Calculated properties

We ran r²SCAN-D4/SMD//B3LYP-D4 with no outer waters on the formation of [Ga(C8H4O4)(H2O)4]⁺ from [Ga(H2O)6]³⁺ and C8H4O4²⁻ in aqueous solution with release of 2 H2O (ligand, in any protonation state: phthalate) (remark: the same calculation in ωB97M-V/SMD missed its lab check; the method's mean absolute error on like measurements is 10.1 log units) and found that its log K for binding at 25 °C is 20.8.
When the reaction Ir(CH2CHCH2)(CO)2* → Ir(CH2CHCH2)(CO)* + CO* on Ir(100) is calculated with harmonic transition-state theory on r²SCAN+rVV10//rev-vdW-DF2 (remark: the same calculation in rev-vdW-DF2 missed its lab check on barriers), the log10 of the forward rate constant in s⁻¹ at 200 °C is 12.5, the log10 of the forward rate constant in s⁻¹ at 300 °C is 12.6, the log10 of the forward rate constant in s⁻¹ at 400 °C is 12.6 and the base-10 logarithm of the per-site reverse rate constant in s⁻¹ at 300 °C and unit coverages is 7.0.
We ran r²SCAN ΔSCF on an In atom (with a share of the trapped electrons; neighbours O at 2.07, 2.12, 2.17 and 2.50 Å; nearest metal In at 2.89 Å; 1.9 Å from the defect) at an O vacancy with one H 3.3 Å away (charge -1; as H on metal; the missing O was bonded to 3 In; the metals nearest to the vacant site are In at 1.4 Å, In at 1.9 Å, In at 2.3 Å, In at 3.1 Å and In at 3.8 Å) in a-In2O3 (remark: not checked against measurements; a learned potential made the glass; metals trap two of the electrons, and in HSE06 such forms are almost never as stable as charge +1; without the cell's charged background, about 0.2 eV higher per unit of positive charge) and found that its In 3d core-level shift (CLS) from the mean In binding energy in the pristine film is -0.37 eV.
When Si DB with Si_2O backbonding near the HfO2/Si(001) interface (0.4 Å into the Si from interface 1, the upper (001) face of Si against HfO2, total charge 0, reaction: Si-H + HF → Si-F + H2) is calculated with HSE06 hybrid DFT (remark: one path at one site in one model; not checked against measurements), the barrier for the forward reaction is 0.77 eV, the barrier height for the reverse reaction is 1.77 eV and the reaction energy is -1.00 eV.
When the gas-phase ion-pair formation e⁻ + InCl3(NCMe) → InCl2(NCMe)⁺ + Cl⁻ + e⁻ (NCMe: acetonitrile) is calculated with CCSD(T)//ωB97X-D3(BJ) (remark: not checked against measurements), the Eth (thermochemical, 0 K) is 7.15 eV.
We ran r2SCAN meta-GGA on an In atom (bonded to 5 O; to 6 O without the defect; 4.00 Å from the defect) at interstitial H (charge -1; as a hydroxyl; nearest metals Zn at 2.2 Å, In at 2.4 Å, In at 2.5 Å, In at 2.7 Å and In at 3.1 Å) in amorphous indium zinc oxide with an atomic In:Zn ratio of 5:1 (remark: not checked against measurements; a learned potential made the glass; the structure isn't a minimum in HSE06; it may ionize in a larger cell; metals trap two of the electrons, and in HSE06 such forms are almost never as stable as charge +1; includes a lasting rearrangement of the glass; without the cell's charged background, about 0.2 eV higher per unit of positive charge; with the core hole its sign may differ) and found that its initial-state In 1s core-level binding energy shift relative to the In average in the defect-free film is 0.15 eV and its In 1s binding energy shift in the initial-state approximation, relative to the same atom without the defect is 0.28 eV.
We ran RPBE//r²SCAN+rVV10 on the etch step *GaBr + HBr(g) → *GaBr-Br + H (on 1 P), where Br is shared with Ga (HBr splitting its H-Br bond; once the site has reacted with 1 HBr) on (110)-oriented GaP with a clean surface (1.25 nm² cell) (remark: not checked against measurements; a barrierless path may exist; a higher saddle may lie on the way; the product is barely a minimum; the saddle covers only a later part of the step; the saddle covers only part of the step) and found that its energy barrier for the back reaction is 0.07 eV.
We ran HSE06 on r²SCAN geometries on an In atom (neighbours O at 2.11, 2.14, 2.16 and 2.21 Å; nearest metal In at 2.90 Å; 2.14 Å from the defect) with the most spin in its sphere at an O vacancy with one H 3.4 Å away (charge 0; as H on metal; the missing O was bonded to 2 In and 1 Ga; the metals nearest to the vacant site are In at 2.0 Å, In at 2.1 Å, In at 3.4 Å, In at 3.5 Å and In at 3.7 Å) in amorphous indium gallium oxide with an atomic In:Ga ratio of 3:1 (remark: a learned potential made the glass; this form is never the stable one in HSE06) and found that its local s spin magnetization inside the PAW sphere is 0.097 electrons, its spin-up minus spin-down p occupancy of the atom's PAW sphere is 0.064 electrons and its d-projected spin population within the atomic PAW sphere is 0.010 electrons.
When argon at an interstitial site in rhombohedral Bi3SbTe6 (R-3m, no. 166) (an ordered alloy) is calculated with HSE06 hybrid DFT, the shortest Ar–Te separation, defect charge 0 is 3.16 Å.
When an O atom (bonded to 2 In and 2 Zn; 3.96 Å from the defect) at interstitial H (charge +1; as a hydroxyl; nearest metals Zn at 2.2 Å, Zn at 2.4 Å, Zn at 2.4 Å, Zn at 2.5 Å and Zn at 3.2 Å) in amorphous indium gallium zinc oxide with an atomic ratio of In:Ga:Zn = 2:1:3 is calculated with r2SCAN meta-GGA (remark: not checked against measurements; a learned potential made the glass; includes a lasting rearrangement of the glass; without the cell's charged background, about 0.2 eV higher per unit of positive charge; with the core hole its sign may differ), the initial-state O 1s core-level binding energy shift relative to the O average in the defect-free film is 0.19 eV and the O 1s binding energy shift in the initial-state approximation, relative to the same atom without the defect is 0.03 eV.
We ran r²SCAN+rVV10 on the reaction Si-C + H2 → Si-H + H-C of one molecule with one Si-C bond in amorphous SiCN:H dielectric whose H atomic fraction is 21% (represented by Si46N32C26H28) (at one 1.9 Å bond picked for a low product, with the attacked Si bonded to 2 N and 2 C, and the leaving C to 3 Si at angles of 110° and 117° to the bond, at the transition state) (remark: the glass is a bond-switching model; other bonds change too) and found that its Bader charge on Si at the site of attack is 2.80 e, its Bader charge on the leaving C atom is -2.56 e, its Bader charge of the molecule-derived attacking H is 0.04 e and its Bader charge of the transferred hydrogen is -0.14 e.
We ran LAK on r²SCAN geometries on an In atom (bonded to 7 O; 3.69 Å from the defect) at an O vacancy holding one H (charge +1; as H on metal; the missing O was bonded to 1 In and 2 Ga; nearest metals Ga at 1.7 Å, Ga at 2.2 Å, In at 2.3 Å, In at 3.0 Å and Zn at 3.4 Å) in amorphous indium gallium zinc oxide with an atomic ratio of In:Ga:Zn = 2:1:1 (remark: such values missed their lab check, which had only other elements; a learned potential made the glass; the sign means little, as η is near 1) and found that its QCC C_Q for In-115 is -251 MHz.
When gaseous RuH(CO)2 (name: dicarbonylhydridoruthenium) is calculated with binary-encounter-Bethe (BEB) theory on Hartree-Fock orbitals with an ωB97M-V threshold (remark: not checked against measurements), the 10 eV total electron ionisation (EI) cross-section is 0.411 Å² and the 12 eV total electron ionisation (EI) cross-section is 1.12 Å².
We ran r2SCAN meta-GGA on the hydrogen–oxygen complex (H_{i}–O_{i}) in ferroelectric orthorhombic hafnium oxide (charge -3, C1 symmetry) and found that its smallest bond length r(H–Hf) at the defect centre (96-site cell, one-point Brillouin-zone sampling) is 1.913 Å, its average O–Hf bond length (3 bonds of the defect O, 96-site supercell, single k-point) is 2.065 Å and its net μ_spin is 0 Bohr magnetons.
When Nb_5 cluster on the bare buckled-dimer Si(100) surface in its p(2×2) cell (lowest heaped or upright form) is calculated with r²SCAN+rVV10 (remark: an atom lies within the surface), the min. d(Nb–Nb), intracluster is 2.64 Å, the d_min(Si_surf) is 2.44 Å, the sum of the Bader charges of the cluster atoms is 3.00 e, the sum of the Hirshfeld spin moments of the cluster atoms is 1.9 Bohr magnetons and the cluster–support adhesion energy, E_adh (gas-phase cluster fixed in the adsorbed geometry as reference, positive for binding) is 17.02 eV.
When chlorine interstitial migration in hexagonal zirconium diboride (P6/mmm, no. 191) (in the fastest direction, along [001], under 1 bar each of HCl and H2, as if the solution stayed dilute and no compound formed) is calculated with PBEsol + harmonic transition-state theory on rescaled r²SCAN geometries and vibrations (remark: not checked against measurements), the log₁₀[Φ/(atoms m⁻¹ s⁻¹)] at 100 °C is -154.4, the log₁₀[Φ/(atoms m⁻¹ s⁻¹)] at 400 °C is -77.9 and the log₁₀[Φ/(atoms m⁻¹ s⁻¹)] at 800 °C is -42.4.
We ran HSE06 hybrid DFT on Hf on Al's site next to a vacancy of Al in α-Al2O3 (R-3c) (charge 0, spin 1, about C1 symmetry, nucleus: Al with 6 O at 1.82 to 1.98 Å, 1.93 Å from the atom with the most spin, mean of 2 alike) (remark: the isotropic part lacks core polarization) and found that its principal ²⁷Al hyperfine coupling of smallest magnitude is -10.6 MHz, its aluminum-27 A-tensor principal value ranked second by magnitude is -12.5 MHz and its largest-magnitude principal value of the ²⁷Al hyperfine tensor is -12.6 MHz.
When the reaction ZrI* + H* → Zr* + HI* on Si-terminated ZrSi2(021) (axes c < a < b) is calculated with harmonic transition-state theory on RPBE//rev-vdW-DF2 (remark: the path's real top is probably higher; probably too high; only an estimate, as no saddle converged), the log10 of the forward rate constant in site⁻¹ s⁻¹ at 200 °C and unit coverages is -13.1, the log10 of the forward rate constant in site⁻¹ s⁻¹ at 300 °C and unit coverages is -8.4, the log10 of the forward rate constant in site⁻¹ s⁻¹ at 400 °C and unit coverages is -5.0 and the base-10 logarithm of the per-site reverse rate constant in s⁻¹ at 300 °C and unit coverages is 13.1.
When PtF3 on Si-terminated PtSi(011) (cell axes b < a < c) pre-covered with 12.7 Pt/nm² (1.58 nm² cell) is calculated with r²SCAN+rVV10//rev-vdW-DF2 (remark: the same calculation in rev-vdW-DF2 missed its lab check on clean surfaces; the surface itself rearranges; a bond is so stretched that an adsorbate may be little more than its pieces; the layer rearranges into a lower form than its reference; an adsorbed state may be short-lived; the layer has a lower arrangement that the search missed; the layer is metastable), the adsorption energy, with more negative values meaning stronger binding is -4.49 eV.
When the etch step (*Ge)SiI3 + H(g) → *Ge• + SiHI3(g) (H• breaking the last Si-Ge back bond, from the Si side) on Ge(111), with one H on each top Ge atom (1.25 nm² cell) is calculated with HSE06-D3(BJ)//r²SCAN+rVV10 (remark: its k-points omit Γ, so the gap may be too wide), the calculated gap between the highest occupied and lowest unoccupied levels of the thin slab before reaction, including surface states is 1.82 eV, the highest occupied level of the slab relative to the vacuum level before reaction is -5.10 eV, the slab LUMO energy vs. vacuum before the reaction step is -3.28 eV, the calculated post-step slab gap (thin slab, incl. surface states, free of gaseous products) is 0.91 eV, the slab HOMO energy vs. vacuum after reaction, with any gas-phase product removed is -4.88 eV and the slab LUMO energy vs. vacuum after reaction, with any gas-phase product removed is -3.97 eV.
We ran r²SCAN+rVV10 with HSE06 band edges on a bromine dopant on an antimony site in tetragonal ordered AlSb0.5As0.5 (P-4m2, no. 115) (an ordered alloy) (remark: a further charge may be stable) and found that its most positive stable charge state is 2 e and its lowest charge state that is stable is 0.00 e.
We ran r²SCAN molecular dynamics on a struck W lattice atom in tungsten diselenide (2H polytype, bonded to 6 Se, 150-atom cell at 0 K, at r2SCAN+rVV10's lattice, kicked along [-1 0.52 0.48 0.11], 36° from pointing at a bonded neighbour, on a line that passes 0.9 Å from the W atom 3.2 Å ahead, one trajectory after a recoil of 51.4 eV) and found that its kinetic energy of the primary knock-on atom at 1058.43 fs is 0.08 eV.
When the second activated complex formed as F⁻ breaks the W–O bond of WO2(OH)-OWO2OH (a cluster mimicking WO3) in aqueous solution (4 further explicit waters, etchant at 1 mol/L, a path on which the metal first binds the new group; at this point: H transfer) is calculated with ωB97M-V/SMD//B3LYP-D4, the WBI(W–O_leaving) is 0.26, the intrinsic atomic orbital (IAO) charge on the W center is 2.10 e and the partial charge on the leaving oxygen from intrinsic atomic orbital analysis is -0.86 e.
We ran RPBE on rescaled r²SCAN geometries on fluorine trapped by the iridium vacancy in orthorhombic iridium monosilicide (Pnma, no. 62) (F next to 1 Si and 1 Ir, including the vacancy's formation, F taken from F2 gas, removed Ir referred to the pure element) (remark: not checked against measurements) and found that its solution energy E_sol excluding zero-point energy is 0.28 eV and its zero-point-corrected dissolution energy (zero-point term from r²SCAN) is 0.32 eV.
When Ga at the Cu(111)/bcc Ta(110) coincidence interface (one solute atom per 0.78 nm², matched at 14:10 surface cells, rotated by 10.2°, Ta strained by 3.1% and -2.7%) is calculated with DFT (PBEsol) (remark: not checked against measurements; an idealized interface, with no sites tried inside the Ta), the impurity segregation energy from substitutional solution in bulk copper, energetically most favourable site (negative if bound) is -0.14 eV.
When an extra Ir atom in organosilicate glass (SiCOH) with CH2 as a quarter of its bridges (charge +2, mean over cells' lowest sites) is calculated with r2SCAN meta-GGA (remark: this method missed its lab check; the glass is a bond-switching model; an electronic state is unsure), the shortest interatomic distance from Ir is 1.87 Å.
We ran HSE06 hybrid DFT on the fluorine–yttrium complex (F_{O}–Y_{Hf}) in zircon-type hafnium silicate (in its lowest form at each charge) (remark: not checked against measurements) and found that its (+/0) defect level above the top of the valence band is 0.03 eV, its linear pressure coefficient of ε(+1/0) − E_VBM is -8 meV/GPa and its d[EC − ε(+1/0)]/dP is 32 meV/GPa.
When an O atom (neighbours Ga at 1.85 Å (which has 4 O), In at 2.10 Å (6 O), In at 2.12 Å (5 O)) in amorphous indium gallium zinc oxide with an atomic ratio of In:Ga:Zn = 2:3:1 (defect-free, quenched sample 4, 1 eV broadening, energy scale calibrated to ZnO's measured peak) is calculated with r²SCAN with half a core hole (remark: not checked against measurements; a learned potential made the glass), the peak absorption cross section at the oxygen K edge (1st peak out of 3) is 0.71 Mb, the σ_abs at O K-edge peak 2 of 3 is 1.01 Mb and the O K-edge XANES peak cross-section (peak 3 of 3) is 0.41 Mb.
When the etch step *ZrF3 + HF(g) → *ZrF3-F + H (on 1 F) (HF splitting its H-F bond; once the site has reacted with 3 HF) on clean monoclinic ZrO2(001) surface (1.07 nm² cell) is calculated with RPBE//r²SCAN+rVV10 (remark: not checked against measurements; other bonds change too; the product isn't quite the equation's; the surface is metastable, as it has a lower form), the energy barrier for the reverse reaction is 0.43 eV.
We ran HSE06 + one-dimensional multiphonon theory on an oxygen dopant on a fluorine site in fluorite calcium fluoride (net spin 1 μB at charge 0 and 0 μB at charge -1) (remark: from an extrapolated curve; other routes probably dominate; such values missed their lab check badly, and real capture can be far faster) and found that its direct nonradiative multiphonon hole capture cross section at room temperature, initial charge state -1 is 3.9e-22 cm², its direct nonradiative multiphonon hole capture cross section at T = 150 K, initial charge state -1 is 1.8e-23 cm², its direct nonradiative multiphonon hole capture cross section at T = 450 K, initial charge state -1 is 8.2e-21 cm², its direct multiphonon hole capture coefficient at room temperature for the defect in charge state -1 is 2.5e-15 cm³/s and its apparent activation energy Eσ for hole capture at charge -1, from the cross-section near 300 K is 0.18 eV.
We ran rev-vdW-DF2 on Al(CH3CH(CH2)CH3)3 adsorbed on Al/Sc-terminated Al3Sc(111) precovered with 2.5 CH3CH(CH2)CH3 per nm² (2.03 nm² cell) and found that its shortest Al_ads–Al_surf distance is 2.87 Å, its minimum adsorbate–surface Al–Sc distance is 3.37 Å, its minimum adsorbate–surface H–Sc distance is 2.17 Å, its longest Al–C bond in the adsorbed species is 2.04 Å and its length of the longest C-C bond within the adsorbed species is 1.55 Å.
We ran DD-PBE0 on HSE06 geometries on the hafnium–silicon complex (Hf_{Al}–Si_{Al}) in wurtzite aluminum nitride (charge +1, spin 1/2, about C1 symmetry, nucleus: Al with 4 N at 1.88 to 1.91 Å, 5.33 Å from the atom with the most spin) (remark: sensitive to the k-mesh; rough, as it's sensitive to the k-mesh; the isotropic part lacks core polarization) and found that its isotropic ²⁷Al HFCC is 15.8 MHz and its axial part b of the aluminum-27 hyperfine interaction (A∥ = A_iso + 2b) is 0.69 MHz.